DFT-LDA gives Al2CoPt [Fm-3m, #225] a net magnetic moment of 0.17 μB per atom.
DFT (r2SCAN) gives ScSbO4 [I-4] a mean electron effective mass of 1.30 electron masses.
DFT (r2SCAN) predicts that SnTi2SrO6 [P4/mmm, #123] has a volume of 12.0 Å³ per atom.
WC predicts that FeCrAs2 [Pmc2_1, #26] has a net magnetic moment of 0.54 μB per atom.